First-principles data

La4As2O [I4/mmm]
functional: r²SCAN+rVV10
elastic shear modulus: 30 GPa
modulus of elasticity in tension: 81 GPa